[r2SCAN+rVV10] monoclinic P21/c ZrO2 with 3.12% cation-site Pb doping and 1.56% of O sites vacant for charge compensation, stress-free, one quasi-random Zr31PbO63 cell (remark: not checked against measurements): energy relative to the polar o-phase (Pca2_1) = -20.7 meV per formula unit
[HSE06 on r2SCAN geometries] amorphous-phase InGaZnO4, In atom (bonded to 5 O at 2.04 to 2.41 Å), defect-free, quenched sample 2 (remark: such values missed their lab check, which had only other elements; a learned potential made the glass; the sign means little, as η is near 1): ¹¹⁵In quadrupolar coupling constant C_Q = -215 MHz
[HSE06 ΔSCF] amorphous HfO2 on amorphous Al2O3, O atom (bonded to 3 Hf at 2.03 to 2.19 Å; 4.9 Å from the defect's centre; 4.1 Å into the amorphous HfO2 from the interface) at an O vacancy (charge 0; 0.3 Å into the amorphous Al2O3 from the interface) in a stack (remark: atoms' shifts narrowly missed their lab check; one small model of the interface): ΔBE(O 1s) vs. the interior mean of defect-free amorphous HfO2 = -0.44 eV
[ωB97M-V//ωB97X-D3(BJ)] Cl⁻ + TaBr dissociation channel of isolated TaClBr⁻ (remark: not checked against measurements; includes a large, rough spin-orbit shift; a ground state's spin is unsure): dissociation energy at 0 K = 3.10 eV
[r2SCAN with semicore states] amorphous In-Ga-Zn oxide (In:Ga:Zn = 3:2:1), O atom (bonded to 1 In and 2 Ga at 1.90 to 2.21 Å), defect-free, quenched sample 2 (remark: such values missed their lab check; a learned potential made the glass): ¹⁷O quadrupole coupling C_Q (eQV_zz/h) = 6.17 MHz
[r2SCAN+rVV10] vitreous CaMgSi2O6, reaction Si-O + H2O → Si-OH + H-O of one molecule with one Si-O bond, at one 1.62 Å bond picked as typical, with the attacked Si bonded to 4 O, and the leaving O to 1 Si and 2 Ca at angles of 94° and 108° to the bond (remark: a learned potential made the glass; other bonds change too): zero-point shift in the energy of the molecular precursor state at the bond (free gas and empty glass as reference) = 0.14 eV, zero-point contribution to the energy of reaction (referenced to the isolated molecule and pristine glass) = 0.10 eV
[optB88-vdW//r2SCAN+rVV10] a-Ta2O5 (4.7 OH/nm²), reaction O-H* + HfCl4 → O-HfCl3* + HCl at a full inhibitor layer of acetylacetone (enol) (bound by Hacac + OH* → C5H7O2* + H2O; 3.1 per nm²), 1.27 nm² cell (remark: not checked against measurements; one patch of a glass that a learned potential made; the slab has a lower form): energy of the transition state with respect to the separated reactants = -1.11 eV, ΔE‡ (from the adsorbed state) = 0.67 eV, inhibitor-induced shift in transition-state energy (inhibited minus uninhibited surface, each at its best site) = 0.22 eV, ΔE_rxn (separated reactants → adsorbed products) = -1.80 eV, overall reaction energy, separated reactants to separated products = -1.38 eV
[RPBE//r2SCAN+rVV10] amorphous form of HfF4, reaction HfCl3* + F* + SiCl4(g) → HfCl4* + SiFCl3(g) at a top Hf atom (originally bonded to 6 F), 1.39 nm² cell (remark: not checked against measurements; a state may be metastable; one site of one small amorphous model): energy change on ligand uptake = 0.42 eV